We ran r2SCAN with HSE06 band edges on Y on La's site in hexagonal La2O3 in P-3m1 (in the growth that favours it most, with chemical potentials relative to the elements of -0.51 eV for Y and 0 eV for La) (remark: the defect may not keep this charge in a larger cell; not checked against measurements) and found that its E_f(q = -2, E_F = E_VBM) is 10.95 eV.
When the Si_i defect in ordered Hf0.5Zr0.5O2 in Cmmm (best-case growth conditions for incorporation, μ_Si = -0.02 eV with the elemental standard state as zero) is calculated with r2SCAN with HSE06 band edges (remark: a lower state may be missing; the host itself is unstable; the chemical potentials are unsure; an unsure finite-size correction; not checked against measurements), the E_f(q = +4, E_F = E_VBM) is -12.17 eV and the midgap formation energy is -1.57 eV.
When the Ge_Se defect in 2H-WSe2 (under the most favourable growth conditions for the dopant, Δμ_Ge = 0 eV and Δμ_Se = -0.92 eV relative to the elemental phases) is calculated with r2SCAN+rVV10 with HSE06 band edges (remark: the defect may not keep this charge in a larger cell; not checked against measurements), the E_f(q = +2, E_F = E_VBM) is 2.91 eV and the E_f(q = +1, E_F = E_VBM) is 2.51 eV.
When the Na_i defect in rhombohedral GeTe (best-case growth conditions for incorporation, μ_Na = -1.84 eV with the elemental standard state as zero) is calculated with r2SCAN+rVV10 with HSE06 band edges (remark: a lower state may be missing; not checked against measurements), the E_f(q = +1, E_F = E_VBM) is 1.77 eV and the midgap formation energy is 2.13 eV.